When BaTa2O6 (Cmcm) is calculated with r2SCAN, the lattice thermal conductivity along the most conductive direction at 300 K (BTE, r2SCAN) is 5.62 W/m·K.
When Ga2SbP (I-42d) is calculated with r2SCAN+rVV10, the lattice thermal conductivity along the most conductive direction at 300 K (BTE, r2SCAN) is 28.33 W/m·K and the κ_L enhancement of the isotopically pure crystal over natural abundance at 300 K in r2SCAN with van der Waals interactions is 4.01 %.
We ran r2SCAN+rVV10 on CuMg2InSe4 (I-42m) (temperature: 300) and found that its lattice thermal conductivity along the most conductive direction at 300 K (BTE, r2SCAN) is 6.98 W/m·K, its average lattice thermal conductivity κ_L at 300 K without isotope scattering (Boltzmann transport equation, r2SCAN) is 6.69 W/m·K, its 4-phonon to total scattering rate ratio for heat-carrying modes (phonon BTE, r2SCAN, 300 K) is 21.3 %, its thermal-conductivity-weighted median phonon mean free path at 300 K from r2SCAN BTE calculations is 89.9 nm, its r2SCAN-BTE κ_l ∥ a at 300 K is 6.98 W/m·K and its lattice thermal conductivity along the b axis at 300 K (BTE, r2SCAN) is 6.98 W/m·K.
When Ca5CdO6 (C2/m) (temperature: 300, grain: 20) is calculated with r2SCAN, the lattice thermal conductivity along the most conductive direction at 300 K (BTE, r2SCAN) is 9.20 W/m·K, the average lattice thermal conductivity κ_L at 300 K without isotope scattering (Boltzmann transport equation, r2SCAN) is 8.10 W/m·K, the 4-phonon to total scattering rate ratio for heat-carrying modes (phonon BTE, r2SCAN, 300 K) is 11.0 %, the thermal-conductivity-weighted median phonon mean free path at 300 K from r2SCAN BTE calculations is 40.9 nm, the r2SCAN-BTE κ_l ∥ a at 300 K is 8.86 W/m·K and the lattice thermal conductivity along the b axis at 300 K (BTE, r2SCAN) is 7.05 W/m·K.
When In2(CN2)3 (R-3c) is calculated with r2SCAN, the lattice thermal conductivity along the most conductive direction at 300 K (BTE, r2SCAN) is 6.59 W/m·K.
We ran r2SCAN on Al2Si2O7 (C2/c) (temperature: 300, grain: 1000) and found that its lattice thermal conductivity along the most conductive direction at 300 K (BTE, r2SCAN) is 23.39 W/m·K, its average lattice thermal conductivity κ_L at 300 K without isotope scattering (Boltzmann transport equation, r2SCAN) is 21.44 W/m·K, its 4-phonon to total scattering rate ratio for heat-carrying modes (phonon BTE, r2SCAN, 300 K) is 8.9 %, its thermal-conductivity-weighted median phonon mean free path at 300 K from r2SCAN BTE calculations is 132.2 nm, its r2SCAN-BTE κ_l ∥ a at 300 K is 21.37 W/m·K and its lattice thermal conductivity along the b axis at 300 K (BTE, r2SCAN) is 19.45 W/m·K.
When kyawthuite (BiSbO4) (C2/c) is calculated with r2SCAN, the lattice thermal conductivity along the most conductive direction at 300 K (BTE, r2SCAN) is 10.64 W/m·K.
We ran r2SCAN on CuGa3As2Se2 (P-4m2) and found that its lattice thermal conductivity along the most conductive direction at 300 K (BTE, r2SCAN) is 12.37 W/m·K.
We ran r2SCAN+rVV10 on TiGeTe4 (Cmc2_1) and found that its lattice thermal conductivity along the most conductive direction at 300 K (BTE, r2SCAN) is 6.26 W/m·K.
We ran r2SCAN on InSiO3 (P-31m) and found that its lattice thermal conductivity along the most conductive direction at 300 K (BTE, r2SCAN) is 28.91 W/m·K.
When monoclinic CoSb2 (P21/c) (temperature: 300) is calculated with r2SCAN+rVV10 (remark: without scattering by electrons; metallic, and in good metals electrons carry most of the heat; the lattice part leaves out scattering by electrons, so may be too high), the lattice thermal conductivity along the most conductive direction at 300 K (BTE, r2SCAN) is 17.86 W/m·K, the average lattice thermal conductivity κ_L at 300 K without isotope scattering (Boltzmann transport equation, r2SCAN) is 15.29 W/m·K, the r2SCAN-BTE κ_l ∥ a at 300 K is 15.53 W/m·K, the lattice thermal conductivity along the b axis at 300 K (BTE, r2SCAN) is 16.49 W/m·K and the lattice thermal conductivity along the c axis at 300 K (BTE, r2SCAN) is 16.43 W/m·K.
We ran r2SCAN on spinel CdIn2O4 and found that its lattice thermal conductivity along the most conductive direction at 300 K (BTE, r2SCAN) is 16.48 W/m·K.
When Cu2HgSiS4 (I-42m) is calculated with r2SCAN+rVV10, the lattice thermal conductivity along the most conductive direction at 300 K (BTE, r2SCAN) is 1.86 W/m·K.
When Sr2Bi2O2S3 (C2/m) is calculated with r2SCAN, the lattice thermal conductivity along the most conductive direction at 300 K (BTE, r2SCAN) is 2.83 W/m·K.
When BeCdSn2P4 (I-4) is calculated with r2SCAN, the lattice thermal conductivity along the most conductive direction at 300 K (BTE, r2SCAN) is 18.53 W/m·K and the r2SCAN isotope effect P = (κ_pure − κ_nat)/κ_nat on the lattice thermal conductivity at 300 K is 7.5 %.
We ran r2SCAN on ScSnH (Pnma) (temperature: 300) (remark: without scattering by electrons; metallic, and in good metals electrons carry most of the heat; the lattice part leaves out scattering by electrons, so may be too high) and found that its lattice thermal conductivity along the most conductive direction at 300 K (BTE, r2SCAN) is 2.77 W/m·K, its average lattice thermal conductivity κ_L at 300 K without isotope scattering (Boltzmann transport equation, r2SCAN) is 2.15 W/m·K, its r2SCAN-BTE κ_l ∥ a at 300 K is 1.42 W/m·K, its lattice thermal conductivity along the b axis at 300 K (BTE, r2SCAN) is 2.77 W/m·K and its lattice thermal conductivity along the c axis at 300 K (BTE, r2SCAN) is 2.05 W/m·K.
We ran r2SCAN+rVV10 on Ga2Te5 (I4/m) and found that its lattice thermal conductivity along the most conductive direction at 300 K (BTE, r2SCAN) is 4.28 W/m·K.
We ran r2SCAN on MgBe2Se3 (Cmc2_1) (temperature: 300) and found that its lattice thermal conductivity along the most conductive direction at 300 K (BTE, r2SCAN) is 20.79 W/m·K, its average lattice thermal conductivity κ_L at 300 K without isotope scattering (Boltzmann transport equation, r2SCAN) is 22.13 W/m·K, its 4-phonon to total scattering rate ratio for heat-carrying modes (phonon BTE, r2SCAN, 300 K) is 6.5 %, its thermal-conductivity-weighted median phonon mean free path at 300 K from r2SCAN BTE calculations is 178.1 nm, its r2SCAN-BTE κ_l ∥ a at 300 K is 18.35 W/m·K and its lattice thermal conductivity along the b axis at 300 K (BTE, r2SCAN) is 20.79 W/m·K.
When ScIn3S6 (R3) is calculated with r2SCAN, the lattice thermal conductivity along the most conductive direction at 300 K (BTE, r2SCAN) is 3.11 W/m·K.
When K2BeSnTe4 (I-42m) is calculated with r2SCAN, the lattice thermal conductivity along the most conductive direction at 300 K (BTE, r2SCAN) is 2.07 W/m·K.
When α-NaVO3 is calculated with r2SCAN, the lattice thermal conductivity along the most conductive direction at 300 K (BTE, r2SCAN) is 2.65 W/m·K.
When arsenopyrite-type RhP2 (P21/c) is calculated with r2SCAN, the lattice thermal conductivity along the most conductive direction at 300 K (BTE, r2SCAN) is 46.21 W/m·K and the r2SCAN isotope effect P = (κ_pure − κ_nat)/κ_nat on the lattice thermal conductivity at 300 K is 0 %.
When ZnSiAsP (Cc) (temperature: 300) is calculated with r2SCAN+rVV10, the lattice thermal conductivity along the most conductive direction at 300 K (BTE, r2SCAN) is 24.74 W/m·K, the average lattice thermal conductivity κ_L at 300 K without isotope scattering (Boltzmann transport equation, r2SCAN) is 24.18 W/m·K, the 4-phonon to total scattering rate ratio for heat-carrying modes (phonon BTE, r2SCAN, 300 K) is 6.4 %, the thermal-conductivity-weighted median phonon mean free path at 300 K from r2SCAN BTE calculations is 391.0 nm, the r2SCAN-BTE κ_l ∥ a at 300 K is 23.75 W/m·K and the lattice thermal conductivity along the b axis at 300 K (BTE, r2SCAN) is 21.93 W/m·K.
We ran r2SCAN on GaGeO3 (P-31m) and found that its lattice thermal conductivity along the most conductive direction at 300 K (BTE, r2SCAN) is 30.10 W/m·K.